[HSE06 on r²SCAN geometries] amorphous GaZnO_x (Ga/Zn = 2/1), O atom (bonded to 2 Ga and 1 Zn; 2.85 Å from the defect) at interstitial H (charge -1; as H on metal; nearest metals Ga at 1.6 Å, Ga at 2.0 Å, Ga at 2.5 Å, Ga at 3.1 Å and Zn at 3.4 Å) (remark: such values missed their lab check; a learned potential made the glass; usually not the lowest form at this charge): C_Q (e²qQ/h) of ¹⁷O = 4.67 MHz
[LAK on r²SCAN geometries] InGaZnO4 (amorphous, quench rate = 3 K/ps), O atom (bonded to 1 In, 1 Ga and 1 Zn; 2.60 Å from the defect) at an O vacancy holding one H (charge +1; as H on metal; the missing O was bonded to 1 In, 1 Ga and 1 Zn; nearest metals Zn at 1.8 Å, In at 2.0 Å, Ga at 2.5 Å, Ga at 3.3 Å and In at 3.7 Å) (remark: such values missed their lab check; a learned potential made the glass): C_Q (e²qQ/h) of ¹⁷O = 3.21 MHz
[HSE06 on r²SCAN geometries] non-crystalline In–Ga–Zn oxide with [In]:[Ga]:[Zn] = 3:2:1, O atom (bonded to 1 In, 1 Ga and 2 Zn; 2.22 Å from the defect) at an O vacancy (charge +2; the missing O was bonded to 1 In and 2 Ga; nearest metals Ga at 1.9 Å, Ga at 2.1 Å, In at 2.1 Å, In at 3.3 Å and Ga at 3.5 Å) (remark: such values missed their lab check; a learned potential made the glass; includes a lasting rearrangement of the glass): C_Q (e²qQ/h) of ¹⁷O = 3.60 MHz
[HSE06 on r²SCAN geometries] amorphous GaZnO_x (Ga/Zn = 1/1), O atom (bonded to 2 Ga and 1 Zn; 3.94 Å from the defect) at an O vacancy holding two H (charge +2; as one H on metal and a hydroxyl; the missing O was bonded to 2 Ga and 1 Zn; nearest metals Ga at 1.7 Å, Ga at 1.9 Å, Zn at 2.3 Å, Zn at 2.7 Å and Ga at 3.4 Å) (remark: such values missed their lab check; a learned potential made the glass): C_Q (e²qQ/h) of ¹⁷O = 6.04 MHz
[HSE06 on r²SCAN geometries] non-crystalline In–Ga–Zn oxide with [In]:[Ga]:[Zn] = 2:3:1, O atom (bonded to 1 In, 2 Ga and 1 Zn; 3.92 Å from the defect) at interstitial H (charge -1; as a hydroxyl; nearest metals Zn at 2.2 Å, In at 2.4 Å, In at 2.6 Å, In at 2.8 Å and Ga at 3.3 Å) (remark: such values missed their lab check; a learned potential made the glass; metals trap two of the electrons, and in HSE06 such forms are almost never as stable as charge +1): C_Q (e²qQ/h) of ¹⁷O = 2.56 MHz
[DFT-r2SCAN] non-crystalline In–Ga–Zn oxide with [In]:[Ga]:[Zn] = 1:4:1, O atom (bonded to 3 Ga; to 1 In and 2 Ga without the defect; 1.63 Å from the defect) at an O vacancy (charge +2; the missing O was bonded to 3 Ga; nearest metals Ga at 1.7 Å, Ga at 2.3 Å, Ga at 2.3 Å, Ga at 3.4 Å and Ga at 3.6 Å) (remark: such values missed their lab check; a learned potential made the glass): C_Q (e²qQ/h) of ¹⁷O = 6.04 MHz, asymmetry parameter η of the electric field gradient tensor = 0.25
[DFT-r2SCAN] amorphous InGaO_x (In/Ga = 1/2), O atom (bonded to 3 Ga; 2.58 Å from the defect) at interstitial H (charge -1; as H on metal; nearest metals Ga at 1.5 Å, Ga at 2.5 Å, Ga at 3.0 Å, Ga at 3.1 Å and Ga at 3.3 Å) (remark: such values missed their lab check; a learned potential made the glass; usually not the lowest form at this charge): C_Q (e²qQ/h) of ¹⁷O = 5.74 MHz, asymmetry parameter η of the electric field gradient tensor = 0.12
[LAK on r²SCAN geometries] amorphous InGaO_x (In/Ga = 1/5), O atom (bonded to 3 Ga at 1.82 to 1.90 Å) (the higher in coupling of 2 such), no defects, quench #4 (remark: such values missed their lab check; a learned potential made the glass): C_Q (e²qQ/h) of ¹⁷O = 4.60 MHz
[HSE06 on r²SCAN geometries] amorphous InZnO_x (In/Zn = 1/1), O atom (bonded to 4 In; 3.51 Å from the defect) at an O vacancy with one H 4.1 Å away (charge -1; as H on metal; the missing O was bonded to 2 In and 2 Zn; the metals nearest to the vacant site are Zn at 1.6 Å, In at 1.8 Å, In at 2.5 Å, In at 3.1 Å and Zn at 3.3 Å) (remark: such values missed their lab check; a learned potential made the glass; metals trap two of the electrons, and in HSE06 such forms are almost never as stable as charge +1): C_Q (e²qQ/h) of ¹⁷O = 2.53 MHz
[LAK on r²SCAN geometries] amorphous InZnO_x (In/Zn = 5/1), O atom (bonded to 3 In and 1 Zn; 3.41 Å from the defect) at an O vacancy holding two H (charge 0; as two H on metals; the missing O was bonded to 3 In; nearest metals In at 2.0 Å, In at 2.1 Å, In at 2.2 Å, In at 3.3 Å and Zn at 3.3 Å) (remark: such values missed their lab check; a learned potential made the glass): C_Q (e²qQ/h) of ¹⁷O = 1.99 MHz
[HSE06 on r²SCAN geometries] amorphous InGaO_x (In/Ga = 2/1), O atom (bonded to 2 In and 1 Ga; 2.94 Å from the defect) at an O vacancy holding one H (charge -1; as H on metal; the missing O was bonded to 2 In and 2 Ga; nearest metals In at 1.9 Å, Ga at 2.1 Å, In at 2.2 Å, Ga at 2.3 Å and Ga at 3.4 Å) (remark: such values missed their lab check; a learned potential made the glass; it may ionize in a larger cell; metals trap two of the electrons, and in HSE06 such forms are almost never as stable as charge +1; includes a lasting rearrangement of the glass): C_Q (e²qQ/h) of ¹⁷O = 5.68 MHz
[LAK on r²SCAN geometries] non-crystalline In–Ga–Zn oxide with [In]:[Ga]:[Zn] = 2:1:3, O atom (bonded to 3 In; to 3 In and 1 Zn without the defect; 2.41 Å from the defect) at an O vacancy with one H 3.6 Å away (charge -1; as H on metal; the missing O was bonded to 1 In, 2 Ga and 1 Zn; the metals nearest to the vacant site are Ga at 1.3 Å, In at 1.7 Å, Zn at 2.7 Å, Ga at 3.1 Å and Zn at 3.3 Å) (remark: such values missed their lab check; a learned potential made the glass; metals trap two of the electrons, and in HSE06 such forms are almost never as stable as charge +1; the sign means little, as η is near 1): C_Q (e²qQ/h) of ¹⁷O = -3.85 MHz
[HSE06 on r²SCAN geometries] amorphous In-Ga-Zn oxide (In:Ga:Zn = 1:2:1), O atom (bonded to 1 In and 2 Ga; 2.86 Å from the defect) at interstitial H (charge -1; as a hydroxyl; nearest metals Ga at 2.2 Å, Zn at 2.4 Å, Zn at 2.5 Å, Ga at 2.5 Å and Zn at 2.6 Å) (remark: such values missed their lab check; a learned potential made the glass; metals trap two of the electrons, and in HSE06 such forms are almost never as stable as charge +1; includes a lasting rearrangement of the glass): C_Q (e²qQ/h) of ¹⁷O = 5.90 MHz
[HSE06 on r²SCAN geometries] amorphous In-Zn oxide (In:Zn = 1:5), O atom (bonded to 2 In and 1 Zn; 3.46 Å from the defect) at interstitial H (charge -1; as a hydroxyl; nearest metals Zn at 2.5 Å, Zn at 2.5 Å, Zn at 2.5 Å, Zn at 2.6 Å and Zn at 3.1 Å) (remark: such values missed their lab check; a learned potential made the glass; it may ionize in a larger cell; metals trap two of the electrons, and in HSE06 such forms are almost never as stable as charge +1): C_Q (e²qQ/h) of ¹⁷O = 4.42 MHz
[LAK on r²SCAN geometries] amorphous InZnO_x (In/Zn = 1/2), O atom (neighbours Zn at 1.93 Å (which has 4 O), Zn at 2.02 Å (4 O), In at 2.18 Å (6 O), In at 2.29 Å (4 O); 3.2 Å from the defect) at an O vacancy holding one H (charge -1; as H on metal; the missing O was bonded to 2 In and 2 Zn; nearest metals Zn at 1.9 Å, In at 2.1 Å, In at 2.3 Å, Zn at 2.7 Å and Zn at 3.2 Å) (remark: such values missed their lab check; a learned potential made the glass; it may ionize in a larger cell; metals trap two of the electrons, and in HSE06 such forms are almost never as stable as charge +1): C_Q (e²qQ/h) of ¹⁷O = 2.81 MHz, asymmetry parameter η of the electric field gradient tensor = 0.26
[r²SCAN with semicore states] amorphous GaZnO_x (Ga/Zn = 1/2), O atom (bonded to 1 Ga and 2 Zn at 1.84 to 2.01 Å), no defects, quench #7 (remark: such values missed their lab check; a learned potential made the glass): C_Q (e²qQ/h) of ¹⁷O = -3.81 MHz